DD-r2SCAN predicts that a pair made of a tin-on-silicon substitution and a silicon-site vacancy in α-quartz SiO2 (overall spin moment 0 μB when the defect charge is 0, 1 μB when it is -1) (remark: a lower electronic state was found; the same atoms are lower as another defect; such values missed their lab check) has an E_rel (q = 0, from the q = -1 geometry) of 4.50 eV and an E_rel (q = -1, from the q = 0 geometry) of 3.67 eV.